r2SCAN+rVV10 gives one H2 molecule in normal-density SiO2 continuous random network generated by bond switching (remark: the glass is a bond-switching model) a dissolution energy at the most favourable site (referenced to the free gas, negative for binding, 5-cell median) of -0.13 eV and a zero-point-corrected solution energy at the lowest-energy site (gas-phase reference, negative when bound, median over 5 cells) of -0.07 eV.